Task: estimate the scalar-relativistic r²SCAN result for the sodium–argon neutral-atom pair in isolation (lowest electronic state found, positive when Ar carries the partial positive charge).
Answer: dipole moment (0.125 Å apart) 4.19 D, dipole moment (0.15 Å apart) 4.17 D, dipole moment (0.2 Å apart) 4.27 D, dipole moment (0.25 Å apart) 4.53 D, dipole moment (0.3 Å apart) 2.25 D and dipole moment (0.35 Å apart) 0.78 D

Task: estimate the ωB97M-V//ωB97X-D3(BJ) result for gaseous CBrI3 (name: bromotriiodomethane) (remark: not checked against measurements).
Answer: adiabatic ionization energy (the cation is rearranged) 9.06 eV, vertical electron affinity 1.31 eV, adiabatic electron affinity 1.92 eV and anion vertical detachment energy 2.69 eV

Task: estimate the optB88-vdW//rev-vdW-DF2 result for the reaction Al(CH3)2(Cp)* → Al(CH3)(Cp)* + CH3* on Al-terminated γ-TiAl(110) (remark: the same calculation in rev-vdW-DF2 missed its lab check; the saddle has no imaginary mode on a rigid slab; the top lies below the separated reactants or products).
Answer: activation barrier from the adsorbed reactant -0.01 eV and energy of the transition state relative to the gas-phase reactant -1.10 eV

Q: What does r2SCAN meta-GGA give for interstitial O in a stack of monoclinic HfO2(010) between TiN(001) electrodes with 7.5 more O per nm² (in the electrode's outer plane at interface 2, 9.4×10¹³ per cm²) (remark: one site in one model; the defect moves or rebonds away from this site)?
A: The length of the O atom's shortest bond, to Ti is 1.98 Å and the Bader charge of the O atom is -1.29 e.